{"formula": "YScInN3", "sg": "P3m1, trigonal", "xc": "PET-OMat-S (machine-learned potential)", "frequency of the lowest Γ-point optical mode (negative values denote imaginary frequencies) [cm⁻¹]": 99.11}
{"formula": "Sn2Ge7Si", "sg": "R3m", "xc": "PBE", "frequency of the lowest Γ-point optical mode (negative values denote imaginary frequencies) [cm⁻¹]": 35.66}
{"formula": "RuFe3C4", "sg": "R3", "xc": "PET-OMat-S (machine-learned potential)", "frequency of the lowest Γ-point optical mode (negative values denote imaginary frequencies) [cm⁻¹]": 178.7}
{"formula": "Ti4VN5", "sg": "R-3m, rhombohedral", "xc": "MACE-MPA-0 (machine-learned potential)", "frequency of the lowest Γ-point optical mode (negative values denote imaginary frequencies) [cm⁻¹]": 124.8}
{"formula": "PtSi", "sg": "P213", "xc": "PBE", "frequency of the lowest Γ-point optical mode (negative values denote imaginary frequencies) [cm⁻¹]": 50.88}
{"formula": "In8P7Sb", "sg": "Cm", "xc": "PET-OMat-S (machine-learned potential)", "frequency of the lowest Γ-point optical mode (negative values denote imaginary frequencies) [cm⁻¹]": 32.37}
{"formula": "Sc4InN5", "sg": "I4/m, tetragonal", "xc": "PET-OMat-S+D3(BJ) (machine-learned potential)", "frequency of the lowest Γ-point optical mode (negative values denote imaginary frequencies) [cm⁻¹]": 174.3}
{"formula": "Ni2Fe2N", "sg": "P4/mmm, tetragonal", "xc": "MACE-MPA-0 (machine-learned potential)", "frequency of the lowest Γ-point optical mode (negative values denote imaginary frequencies) [cm⁻¹]": 95.93}
{"formula": "tetrataenite (NiFe)", "case": "+0.5% biaxial strain in the (001) plane", "xc": "PBE", "frequency of the lowest Γ-point optical mode (negative values denote imaginary frequencies) [cm⁻¹]": 203.8}
{"formula": "Sn3Si5", "sg": "Pmm2, orthorhombic", "xc": "GFN1-xTB (tight binding)", "frequency of the lowest Γ-point optical mode (negative values denote imaginary frequencies) [cm⁻¹]": 20.31}
{"formula": "AlInGa2O6", "sg": "Cm, monoclinic", "xc": "SevenNet-l3i5 (machine-learned potential)", "frequency of the lowest Γ-point optical mode (negative values denote imaginary frequencies) [cm⁻¹]": 88.04}
{"formula": "tetragonal BaTiO3", "sg": "P4mm, tetragonal", "xc": "PBE", "frequency of the lowest Γ-point optical mode (negative values denote imaginary frequencies) [cm⁻¹]": -131.8, "relative permittivity ε_r (electronic contribution, averaged over directions)": 5.824, "directionally averaged long-wavelength refractive index": 2.413, "birefringence (n_e − n_o)": -0.223, "experiment": "electronic permittivity 5.4, refractive index 2.4 (average), size of the birefringence 0.064 (single crystal, at 600 nm)"}
{"formula": "Tl2CdGeTe4", "sg": "I-42m, tetragonal", "case": "+2% uniaxial strain along [001], other dimensions held", "xc": "PET-MAD-S 1.6 (machine-learned potential)", "frequency of the lowest Γ-point optical mode (negative values denote imaginary frequencies) [cm⁻¹]": 19.49}
{"formula": "Ga3BAs3Sb", "sg": "Cm, monoclinic", "xc": "PET-OMat-S+D3(BJ) (machine-learned potential)", "frequency of the lowest Γ-point optical mode (negative values denote imaginary frequencies) [cm⁻¹]": 38.61}
{"formula": "K2Ca2AsP", "sg": "P4mm, tetragonal", "xc": "PBE", "frequency of the lowest Γ-point optical mode (negative values denote imaginary frequencies) [cm⁻¹]": 47.75, "relative permittivity ε_r (electronic contribution, averaged over directions)": 5.715, "directionally averaged long-wavelength refractive index": 2.391}
{"formula": "Pb2ZrHfSe6", "sg": "Cm, monoclinic", "xc": "PBEsol", "frequency of the lowest Γ-point optical mode (negative values denote imaginary frequencies) [cm⁻¹]": 20.99}
{"formula": "CoIr2Si6", "sg": "I4/mmm, tetragonal", "xc": "PET-OMat-S (machine-learned potential)", "frequency of the lowest Γ-point optical mode (negative values denote imaginary frequencies) [cm⁻¹]": 84.74}
{"formula": "Al3P2As", "sg": "P3m1", "case": "+1.5% uniaxial strain along [0001], other dimensions held", "xc": "GFN1-xTB (tight binding)", "frequency of the lowest Γ-point optical mode (negative values denote imaginary frequencies) [cm⁻¹]": 61.59}
{"formula": "MnTe", "sg": "P6_3/mmc, hexagonal", "xc": "vdW-DF-C09", "remark": "not the ground state", "frequency of the lowest Γ-point optical mode (negative values denote imaginary frequencies) [cm⁻¹]": 130.6}
{"formula": "LaYS3", "sg": "P3m1", "case": "+1% uniaxial strain along [11-20], other dimensions held", "xc": "PBEsol", "frequency of the lowest Γ-point optical mode (negative values denote imaginary frequencies) [cm⁻¹]": 82.23}
{"formula": "AgB4Ge", "sg": "Pmmm", "xc": "MACE-MPA-0 (machine-learned potential)", "frequency of the lowest Γ-point optical mode (negative values denote imaginary frequencies) [cm⁻¹]": -221.3}
{"formula": "Zn2BiBr", "sg": "R-3m, rhombohedral", "xc": "MACE-MPA-0 (machine-learned potential)", "remark": "doubtful: it relaxed to a cell whose proportions differ from the given one's by over 8%", "frequency of the lowest Γ-point optical mode (negative values denote imaginary frequencies) [cm⁻¹]": -37.24}
{"formula": "L12 Pd3Au", "sg": "Pm-3m, cubic", "case": "+2% biaxial strain in the (110) plane, other dimensions held", "xc": "PET-OMAD-S (machine-learned potential)", "frequency of the lowest Γ-point optical mode (negative values denote imaginary frequencies) [cm⁻¹]": 116.1}
{"formula": "Na2FeO4", "sg": "Cmcm, orthorhombic", "case": "-2.4% biaxial strain in the (001) plane", "xc": "PBE", "frequency of the lowest Γ-point optical mode (negative values denote imaginary frequencies) [cm⁻¹]": -44.16}